Calculated properties

TASK run on NbO2 (P42/mnm), on the lattice of TiO2 finished: average DOS within approximately ±0.2 eV of the Fermi level = 0.580 states/eV per atom
optB86b-vdW run on HfPdCu (P4/nmm) finished: average DOS within approximately ±0.2 eV of the Fermi level = 0.320 states/eV per atom
HSEsol run on Al4AsS3 (I4/mmm) finished: average DOS within approximately ±0.2 eV of the Fermi level = 0.294 states/eV per atom
HSE run on Au5Sn (R32), at 20 GPa finished: average DOS within approximately ±0.2 eV of the Fermi level = 0.188 states/eV per atom
HSE run on tetragonal GaCo2Y3 (No. 123), constrained to the Sc3Co2Ga lattice finished: average DOS within approximately ±0.2 eV of the Fermi level = 0.367 states/eV per atom
r²SCAN run on T′-phase CuLa2O4, (110) in-plane biaxial strain of +1% finished: average DOS within approximately ±0.2 eV of the Fermi level = 0.108 states/eV per atom, energy relative to the unstrained structure = 2.570 meV atom⁻¹, average in-plane stress (tensile positive) = 2.823 GPa
optB88-vdW run on tetragonal GaMoNbSc (No. 99), (110) in-plane biaxial strain of +1% finished: average DOS within approximately ±0.2 eV of the Fermi level = 0.716 states/eV per atom, ⟨vF⟩ = 3.071 10⁵ m/s, energy relative to the unstrained structure = 1.917 meV atom⁻¹, average in-plane stress (tensile positive) = 1.752 GPa
optB88-vdW run on orthorhombic GaTa3C (No. 63) finished: average DOS within approximately ±0.2 eV of the Fermi level = 0.386 states/eV per atom
HSE06+D3(BJ) run on rhombohedral SiSTe (No. 166), (0001) in-plane biaxial strain of -0.75% finished: average DOS within approximately ±0.2 eV of the Fermi level = 0.253 states/eV per atom
LAK run on trigonal WVNb (No. 156) finished: average DOS within approximately ±0.2 eV of the Fermi level = 1.189 states/eV per atom, ⟨vF⟩ = 3.615 10⁵ m/s
WC run on trigonal InZn2Sb2 (No. 164) finished: average DOS within approximately ±0.2 eV of the Fermi level = 0.326 states/eV per atom
HSE run on tetragonal HgTi (No. 129) (remark: doubtful) finished: average DOS within approximately ±0.2 eV of the Fermi level = 0.503 states/eV per atom, ⟨vF⟩ = 4.180 10⁵ m/s